First-principles data

compound & space group & system & method & result \\
\hline
CaCs₂Cl₂I₂ & I4/mmm & -1.5% axial strain in the [100] direction & r2SCAN & strain energy 1.005 meV per atom; uniaxial stress (+ tensile, − compressive) -0.528 GPa \\
tetragonal SiS2 & I-42d & +1.6% biaxial strain in the (001) plane, other dimensions held & PET-OMat-S (machine-learned potential) & strain energy 1.629 meV per atom; average in-plane stress (σ_xx + σ_yy)/2 (tensile > 0) 0.680 GPa \\
cesium nitrate & Pmmn & +2% biaxial strain parallel to (100) & PBEsol & strain energy 1.834 meV per atom; average in-plane stress (σ_xx + σ_yy)/2 (tensile > 0) 0.790 GPa \\
Al₄Co & I4/mmm & applied [110]–[001] shear of +3.38% & PET-OMat-S (machine-learned potential) & strain energy 0.920 meV per atom; tangential stress 0.646 GPa \\
SnPbSSe & R3m & -0.8% axial strain in the [11̄00] direction & LDA & strain energy 0.338 meV per atom; uniaxial stress (+ tensile, − compressive) -0.499 GPa \\
CdCN2 & R-3m & +2.4% shear strain between [11-20] and [1-100] & LDA & strain energy 0.713 meV per atom; tangential stress 0.761 GPa \\
PdKRbBr₄ & Pmmm & applied [001]–[100] shear of +3.38% & r2SCAN & strain energy 0.856 meV per atom; tangential stress 0.227 GPa \\
Zr2Pt2GaSb & I-42d & +0.8% uniaxial strain along [110] & PET-OMAD-S (machine-learned potential) & strain energy 0.727 meV per atom; uniaxial stress (+ tensile, − compressive) 1.408 GPa \\